Simulation summary

compound & symmetry & case & functional & remark & result \\
\hline
Sn4CSi3 & Amm2 & - & DFT-PBEsol & - & V/N 24.0 Å3/atom \\
rhombohedral CaCu$_3$SiGe$_3$O$_{12}$ & R$\bar{3}$ & - & DFT-HSE06 & - & ΔH$_f$ -1.69 eV atom⁻¹ \\
Ba7AlBi2O2 & I4/mmm & - & DFT-PBEsol & - & ΔH$_f$ -1.34 eV atom⁻¹ \\
Bi2O2Te & I4/mmm & +1.5% shear strain between [100] and [001] & DFT-HSE06 & - & theoretical band gap 0.31 eV \\
trigonal NbPt$_4$SSe$_9$ & P3m1 & - & DFT (LDA) & - & theoretical band gap 0.00 eV \\
orthorhombic CoPt$_2$Ni$_5$ & Cmmm & - & PET-OMat-S (machine-learned potential) & - & V/N 12.1 Å3/atom \\
Rh4Pt6Ni2CuAu3 & P1 & - & DFT-HSE06 & - & theoretical band gap 0.00 eV \\
MnPt7 & I4/mmm & +1.5% uniaxial strain along [001] & DFT-PBEsol & doubtful: the k-mesh, or the interpolation on it, may be too coarse & strain energy 1.962 meV atom⁻¹; applied uniaxial stress (σ > 0 for tension) 2.880 GPa \\
trigonal CaRh$_2$O$_6$ & P$\bar{3}$1m & at the lattice parameters of SrRh$_2$O$_6$ & DFT-r2SCAN & - & net magnetic moment μ 0.44 Bohr magnetons per atom \\
rhombohedral Sc$_2$Te$_3$ & R$\bar{3}$c & - & DFT-PBEsol & - & bulk modulus 52 GPa \\
orthorhombic InSeCl & Pmmn & at the lattice parameters of ScSeCl & r²SCAN+D3(BJ) & - & threshold energy for strong absorption (10 per micrometer) 2.964 eV; reflectance (589 nm) 21.59 %; real refractive index (589 nm) 2.734; optical constant k at λ = 589 nm 0.055; real refractive index (193 nm) 2.347; optical constant k at λ = 193 nm 1.538 \\
rhombohedral InSbSe$_2$ & R$\bar{3}$m & - & DFT-r2SCAN & - & V/N 27.2 Å3/atom \\
rhombohedral Pb$_3$CdSe$_2$Te$_2$ & R$\bar{3}$m & (11$\bar{2}$0)-plane biaxial strain: -1.5% & DFT-r2SCAN & - & c-axis length 42.55 angstrom; volumetric mass density 7.971 g/cm^3; average nearest-neighbor distance 3.026 angstrom; minimum first-shell distance around Pb 3.081 angstrom; longest Pb–X distance (X = first-shell neighbor) 3.227 angstrom; strain along the (11$\bar{2}$0) plane normal 1.792 % \\
monoclinic Sn$_2$PtS$_6$ & C2/m & (001)-plane biaxial strain: -1% & rev-vdW-DF2 & - & V/N 21.3 Å3/atom \\
trigonal Mg$_2$PbCl$_6$ & P$\bar{3}$1m & - & DFT-HSE06 & - & bulk modulus 37 GPa \\
monoclinic Li$_2$SnGeS$_4$ & Cm & (100)-plane biaxial strain: -1% & LAK & doubtful & electron band mass 0.59 mₑ \\